First-principles data

With r2SCAN shifted to the HSE06 gap, we obtain for K2Li2GeO4 (P-1) an optical absorption edge at 1 μm⁻¹ (direct transitions only) of 5.77 eV, a theoretical optical absorption onset relative to Eg of 0.41 eV, an optical absorption edge at 10 μm⁻¹ (direct transitions only) of 6.35 eV, a direct absorption coefficient at 589 nm of 0.00 per μm and a maximum theoretical PV efficiency for a 0.5-micrometer-thick absorber (direct absorption only) of 0.0 %. With r2SCAN+U shifted to the HSE06 gap, we obtain for TiAlFeO5 (Cmc21, no. 36) an optical absorption edge at 1 μm⁻¹ (direct transitions only) of 3.90 eV, a theoretical optical absorption onset relative to Eg of 0.21 eV, an optical absorption edge at 10 μm⁻¹ (direct transitions only) of 4.28 eV, a direct absorption coefficient at 589 nm of 0.00 per μm and a maximum theoretical PV efficiency for a 0.5-micrometer-thick absorber (direct absorption only) of 0.1 %. With r2SCAN+rVV10 shifted to the HSE06 gap, we obtain for (NH4)2CuF4·2H2O (C2/c) an optical absorption edge at 1 μm⁻¹ (direct transitions only) of 4.97 eV, a theoretical optical absorption onset relative to Eg of 0.00 eV, an optical absorption edge at 10 μm⁻¹ (direct transitions only) of 5.95 eV, a direct absorption coefficient at 589 nm of 0.00 per μm and a maximum theoretical PV efficiency for a 0.5-micrometer-thick absorber (direct absorption only) of 0.0 %. With r2SCAN shifted to the HSE06 gap, we obtain for Cu2VO5H (P212121, no. 19) an optical absorption edge at 1 μm⁻¹ (direct transitions only) of 3.36 eV, a theoretical optical absorption onset relative to Eg of 0.03 eV, an optical absorption edge at 10 μm⁻¹ (direct transitions only) of 3.76 eV, a direct absorption coefficient at 589 nm of 0.00 per μm and a maximum theoretical PV efficiency for a 0.5-micrometer-thick absorber (direct absorption only) of 1.8 %.